Simulation summary

gaseous SiMe2(NEt2), name: (diethylamido)dimethylsilicon | PBE0-D3(BJ)//ωB97X-D3(BJ) (remark: not checked against measurements) | vertical ionization energy 6.32 eV | adiabatic ionisation energy 5.36 eV | electron affinity at the fixed neutral geometry 0.05 eV | adiabatic electron affinity 0.73 eV | anion vertical electron detachment energy (VEDE) 1.48 eV
oxygen vacancy in amorphous In–Ga–Zn–O (In:Ga:Zn = 3:1:2), mean over samples | DD-PBE0 + transition-state theory with r²SCAN prefactors (remark: a learned potential made the glass; not checked against measurements) | base-10 logarithm of the defect diffusivity in cm²/s at 100 °C in the +2 charge state -20.8 | base-10 logarithm of the defect diffusivity in cm²/s at 200 °C in the +2 charge state -16.6 | base-10 logarithm of the defect diffusivity in cm²/s at 300 °C in the +2 charge state -13.9 | base-10 logarithm of the defect diffusivity in cm²/s at 400 °C in the +2 charge state -12.1
amorphous InGaZnO4 (cooled at 3 K/ps), O atom (bonded to 1 In, 1 Ga and 1 Zn; 3.05 Å from the defect) at an O vacancy holding one H (charge -1; as H on metal; the missing O was bonded to 2 Ga and 1 Zn; nearest metals Zn at 1.4 Å, Ga at 1.4 Å, Ga at 2.0 Å, Zn at 3.4 Å and Zn at 3.7 Å) | HSE06 on r²SCAN geometries (remark: such values missed their lab check; a learned potential made the glass; it may ionize in a larger cell; metals trap two of the electrons, and in HSE06 such forms are almost never as stable as charge +1) | C_Q(¹⁷O) 3.57 MHz
first intermediate in the aqueous oxidation of the Ga-Sb bond of GaCl2(H2O)-SbH2 (a cluster model of GaSb) by Br2, 3 further explicit waters, etchant at 1 mol/L, multistep oxidation; at this point: with the bond whole and no new group other than water on the metal after the oxidant has split | B3LYP-D4/C-PCM | Ga-Sb bond distance (bond to the leaving group) 2.689 Å
tetragonal (P42/nmc) ZrO2 doped with 6.25 at.% Ce (cation basis), fully relaxed Zr30Ce2O64 supercell, one special quasi-random structure | DFT-PBEsol (remark: the same calculation in r2SCAN+rVV10 missed its lab check) | mean static k value at fixed strain 49.5 | smallest principal value of εr^S (static) 21.1 | intermediate principal value of the clamped static dielectric tensor 62.2 | highest principal component of the static clamped-strain permittivity 65.1
alpha-quartz silica, magnesium substitutional on silicon (MgSi), -1 charge state, S = 1/2, symmetry close to C1 | PBEsol on HSE06 geometries (remark: HSE06, which gave the structure, may spread the hole too far) | sum of Mg atomic spin populations -0.01 electrons | sum of O atomic spin populations 1.00 electrons | sum of Si atomic spin populations 0.00 electrons
SiH3(NiPr2) on the bare (010) surface of orthorhombic NiSi (Pnma, b the shortest lattice parameter), molecular adsorption, coverage 0.89 nm⁻² | r²SCAN+rVV10 (remark: the thin slab distorts; the surface is metastable, as it has a lower form) | largest C-N bond length change, adsorbed minus free molecule 0.052 Å
Si(100)-(2×1):Cl with one Cl on each dimer atom, etch step (*Ge)2(*GeCl)SiCl + HCl(g) → (*Ge)2SiCl2 + *GeHCl (HCl breaking the Si-Ge dimer bond; Ge in place of three of the site's Si neighbours), surface area of 1.18 nm² per cell | rev-vdW-DF2//r²SCAN+rVV10 (remark: not checked against measurements) | initial-state adsorption energy E_ads (negative values indicate binding) -0.17 eV | reaction energy from the separated reactants to the product 0.13 eV
H-terminated Ge(100)-(2×1) (one H per dimer atom), band of the twist of CH2 bonded to C and N (3 modes per cell) at the reacting site after the step Ge-H* + Hf(NEtMe)4 → Ge-Hf(NEtMe)3* + HNEtMe, in-plane cell area of 1.3 nm² | r²SCAN+rVV10 (remark: the product may have lower forms) | lowest harmonic frequency in the band 1295 cm-1 | ω_harm (highest mode of the band) 1333 cm-1
gaseous ZrCp(NH2)⁻, doublet, anion of: amido(cyclopentadienyl)zirconium | ωB97X-D3(BJ) (remark: a ground state's spin is unsure) | energy of zero-point vibrations 2.880 eV
4H-silicon carbide, hydrogen–hydrogen defect pair (H_i–H_i), μ_tot(q = -1) = 1 μB, μ_tot(q = -2) = 0 μB | DFT-r2SCAN (remark: one charge is never the lowest (negative U); the pair isn't bound at some charges; such values missed their lab check) | emission linewidth at 0 K for electron capture by the -1 charge state 0.52 eV | PL band width W(0 K) for hole capture by the -2 state 0.34 eV
formation of Mo(HI)(NH)* from Mo(NH2)I* on the Mo/N-terminated (001) surface of β-Mo2N | harmonic transition-state theory on optB88-vdW//rev-vdW-DF2 (remark: the same calculation in rev-vdW-DF2 missed its lab check on barriers; the program warned about an electronic state; a lower path, on which other bonds change too, may exist; the barrier may be too low, as DFT didn't follow the whole path) | log10 k_fwd (s⁻¹) at 200 °C -20.2 | log10 k_fwd (s⁻¹) at 300 °C -14.4 | log10 k_fwd (s⁻¹) at 400 °C -10.2
F-terminated amorphous HfO2 (6.7 F nm⁻²), reaction F* + BuSH → SBu* + HF (BuSH = butanethiol), A = 1.19 nm² per cell | optB88-vdW//r²SCAN+rVV10 (remark: r2SCAN+rVV10 missed its lab check on barriers; includes a rearrangement of the surface; one patch of a glass that a learned potential made; the slab has a lower form) | Ea from the adsorbed state 1.54 eV
gas-phase bond cleavage of CF3CH=CHCF3 giving CF3CHCCF3 + H, parent molecule: (E)-1,1,1,4,4,4-hexafluoro-2-butene | PBE0-D3(BJ)//ωB97X-D3(BJ) (remark: not checked against measurements) | bond dissociation energy D_0 4.74 eV
(111) face of bare copper, ordered monolayer of the thiol C12H26S (R-SH → RS* + ½ H2, R = dodecyl), surface density 3.64 molecules per nm², 1 in each cell | optB88-vdW on rev-vdW-DF2 geometries (remark: this kind of calculation missed its lab check; without the metal adatoms that real thiolates bind; such changes were mostly too negative; noisy by about 0.05 eV) | Φ_coated − Φ_uncoated -0.90 eV
polar orthorhombic (Pca21) HfO2 with In on 18.8% of the cation sites and compensating vacancies on 4.69% of the O sites, stress-free, one SQS (Hf26In6O61), homogeneous switching, polar layers become spacers and spacers become polar | HSE06 on r²SCAN+rVV10 geometries | computed E_gap (at the transition state) 4.43 eV